Calculated properties

Formula  Space group  Theory  Remark  Result
monoclinic Li2MgHfSe4  #10  WC  -  hole mass (harmonic mean over directions) 0.411 m_e
rhombohedral Pb3MgS2Se2  #166  TPSS  doubtful: the gap is so narrow that the bands may be inverted  hole mass (harmonic mean over directions) 0.216 m_e
rhombohedral LaInS2  #166  PBEsol  -  hole mass (harmonic mean over directions) 0.354 m_e; shear modulus (Hill average) 20.60 GPa; Young's modulus (Hill average) 53.41 GPa; elastic constant C11 73.92 GPa; elastic constant C12 25.90 GPa
monoclinic AgPbAlTe3  #8  PBEsol+SOC  -  hole mass (harmonic mean over directions) 0.791 m_e